Simulation summary

At the r²SCAN+rVV10 level, the 193Ir Mössbauer effect in K$_{2}$AgIrBr$_{6}$ (R$\bar{3}$) shows a δ$_{IS}$ (Ir, rel. to Ir metal) of -2.08 mm/s. According to r²SCAN, the 193Ir Mössbauer spectrum of TiFeIrSn (F-43m) has a δ$_{IS}$ (Ir, rel. to Ir metal) of 0.21 mm/s.